DFT results

* adsorbate-free monoclinic HfO2(-111) surface, ordered monolayer of the sulfonic acid C10H5F17O3S (R-SO3H → RSO3* + H*, R = 1H,1H,2H,2H-perfluorodecyl, H* on a surface anion): BEEF-vdW on rev-vdW-DF2 geometries (remark: this kind of calculation missed its lab check) packing density with the lower energy per molecule (2.29 vs. 3.44) 2.29 molecules/nm²
* bare Au(111), ordered monolayer of the carboxylic acid C9H18O2 (R-COOH → RCOO* + ½ H2, R = octyl): optB88-vdW on rev-vdW-DF2 geometries (remark: this kind of calculation missed its lab check; without the herringbone reconstruction) packing density with the lowest energy per molecule among 3.92, 4.58 and 5.49 5.49 molecules/nm²
* α-Al2O3 (surface orientation (0001), no adsorbates), ordered monolayer of the sulfonic acid C4H10O3S (R-SO3H → RSO3* + H*, R = butyl, H* on a surface anion): r²SCAN+rVV10 on rev-vdW-DF2 geometries (remark: this kind of calculation missed its lab check) packing density with the lowest energy per molecule among 2.56, 3.41 and 5.11 2.56 molecules/nm²
* pristine (100) face of TiN, ordered monolayer of the thiol C6H6S (R-SH → RS* + ½ H2, R = phenyl): r²SCAN+rVV10 on rev-vdW-DF2 geometries (remark: this kind of calculation missed its lab check) packing density with the lowest energy per molecule among 3.2, 3.74 and 4.48 3.20 molecules/nm²
* pristine Ru(0001), ordered monolayer of the phosphonic acid C11H26NO3P (R-PO(OH)2 → RPO3H* + ½ H2, R = 11-aminoundecyl): BEEF-vdW on rev-vdW-DF2 geometries (remark: this kind of calculation missed its lab check) packing density with the lowest energy per molecule among 3.17, 3.97 and 4.54 3.17 molecules/nm²
* clean anatase TiO2(101) surface, ordered monolayer of the carboxylic acid C11H5F17O2 (R-COOH → RCOO* + H*, R = 1H,1H,2H,2H-perfluorodecyl, H* on a surface anion): rev-vdW-DF2 (remark: this kind of calculation missed its lab check) packing density with the lowest energy per molecule among 2.07, 2.58 and 3.45 2.58 molecules/nm²
* pristine W(110), ordered monolayer of the sulfonic acid C6H6O3S (R-SO3H → RSO3* + ½ H2, R = phenyl): BEEF-vdW on rev-vdW-DF2 geometries (remark: this kind of calculation missed its lab check) packing density with the lowest energy per molecule among 3.54, 4.04 and 4.72 4.04 molecules/nm²
* α-SiO2(0001) (quartz) bearing 9.7 geminal Si-OH groups per nm², ordered monolayer of the silanetriol C6H8O3Si (O-H* + R-Si(OH)3 → O-Si(OH)2R* + H2O, R = phenyl): BEEF-vdW on rev-vdW-DF2 geometries (remark: this kind of calculation missed its lab check; the silanes aren't cross-linked; at one density or more, includes a rearrangement of the surface) packing density with the lower energy per molecule (3.25 vs. 4.87) 3.25 molecules/nm²
* adsorbate-free monoclinic ZrO2(-111) surface, ordered monolayer of the thiol C8H18S (R-SH → RS* + H*, R = octyl, H* on a surface anion): r²SCAN+rVV10 on rev-vdW-DF2 geometries (remark: this kind of calculation missed its lab check; at one density or more, protons moved, so the layer isn't quite the equation's product) packing density with the lower energy per molecule (2.25 vs. 4.51) 2.25 molecules/nm²
* pristine Cu(100), ordered monolayer of the alkyne C14H26 (R-C≡CH → RCC* + ½ H2, R = dodecyl): BEEF-vdW on rev-vdW-DF2 geometries (remark: this kind of calculation missed its lab check) packing density with the lowest energy per molecule among 3.94, 4.51 and 5.26 5.26 molecules/nm²
* bare Mo(110), ordered monolayer of the phosphonic acid C11H25O3P (R-PO(OH)2 → RPO3H* + ½ H2, R = undecyl): rev-vdW-DF2 (remark: this kind of calculation missed its lab check) packing density with the lowest energy per molecule among 3.58, 4.09 and 4.77 4.77 molecules/nm²
* pristine (111) face of Cu2O, ordered monolayer of the amine C12H27N (R-NH2 → RNH2*, R = dodecyl): BEEF-vdW on rev-vdW-DF2 geometries (remark: this kind of calculation missed its lab check; a non-stoichiometric surface may be more stable; at one density or more, not every molecule is bonded to the surface; at one density or more, includes a rearrangement of the surface) packing density with the lower energy per molecule (3.23 vs. 4.84) 3.23 molecules/nm²
* pristine Ir(111), ordered monolayer of the phosphonic acid C8H19O3P (R-PO(OH)2 → RPO3H* + ½ H2, R = octyl): BEEF-vdW on rev-vdW-DF2 geometries (remark: this kind of calculation missed its lab check) packing density with the lowest energy per molecule among 3.93, 4.49 and 5.24 4.49 molecules/nm²
* bare AlN(10-10), ordered monolayer of the thiol C12H26S (R-SH → RS* + H*, R = dodecyl, H* on a surface anion): optB88-vdW on rev-vdW-DF2 geometries (remark: this kind of calculation missed its lab check) packing density with the lowest energy per molecule among 2.59, 3.24 and 4.32 3.24 molecules/nm²
* adsorbate-free monoclinic WO3(001) surface, ordered monolayer of the phosphonic acid C11H25O4P (R-PO(OH)2 → RPO3H* + H*, R = 11-hydroxyundecyl, H* on a surface anion): r²SCAN+rVV10 on rev-vdW-DF2 geometries (remark: this kind of calculation missed its lab check; at one density or more, protons moved, so the layer isn't quite the equation's product) packing density with the lower energy per molecule (1.84 vs. 3.69) 3.69 molecules/nm²
* pristine Co(0001), ordered monolayer of the amine C8H19N (R-NH2 → RNH2*, R = octyl): BEEF-vdW on rev-vdW-DF2 geometries (remark: this kind of calculation missed its lab check) packing density with the lowest energy per molecule among 3.81, 4.76 and 5.44 4.76 molecules/nm²